Computed values

- Al2 Ga4 S3 Se3 (#8): r2SCAN+D3(BJ) (remark: doubtful) CBM effective mass 0.46 m_0
- Co1 Ni2 Si6 (#71): r2SCAN+rVV10 ΔE$_f$ -0.4 eV atom⁻¹
- P2 S2 Se1 Y4 (#111): DFT (PBE) ρ$_{calc}$ 3.421 g/cm³, mean NN distance 2.703 angstrom, unit-cell edge length a 6.496 angstrom, unit-cell edge length c 6.451 angstrom, average distance between Se and its 4 nearest neighbours 2.824 angstrom, average distance between S and its 4 nearest neighbours 2.712 angstrom
- Ru2Ir (Immm): r2SCAN meta-GGA ΔE$_f$ 0.0 eV atom⁻¹
- Ge1 N2 Zn1 (#166), neutral germanium-site vacancy, 28-atom cell: r2SCAN meta-GGA net μ$_{spin}$ per cell 4.001 μ_B, largest local magnetic moment (spin contribution) 0.295 μ_B
- W6Re (C2/m), V substituting for W (next to 2 Re and 6 W), 4.17% V: r2SCAN meta-GGA DOS within ~0.4 eV of E$_F$ 0.554 states/eV per atom
- beta-Na$_3$PS$_4$: DFT (PBEsol) unit-cell edge length a 6.920 angstrom, ρ$_{calc}$ 2.287 g/cm³, mean NN distance 2.352 angstrom, minimum atomic pair distance r$_{min}$ 2.068 angstrom [lab value: a = 6.997 Å (cubic), density = 2.2 g/cm³ (cubic, approximate value)]
- Mo2 S7 Te1 W2 (#156), neutral molybdenum-site vacancy (site 1 of 2), 36-atom cell: PBE0 computed largest energy gap near the Fermi level 1.437 eV, computed HOMO-LUMO energy gap ΔE$_{HL}$ 1.437 eV
- BaCoMnGe2 (Fdd2), (010) surface, 5.3 Å film: DFT (PBE) E$_{vac}$ − E$_F$ 2.7 eV
- WMoS4 (C2/m), sheet, 1 layer: DFT-LDA E$_{vac}$ − E$_{CBM}$ 4.3 eV
- Ge1 Ni4 Si1 (#31), (010) face, 10.0 Å film: BLYP DOS within ~0.2 eV of E$_F$ 0.613 states/eV per atom
- Co2 Ge1 Ni1 Si1 (#156): PET-OMat-S (machine-learned potential) bulk modulus 184 GPa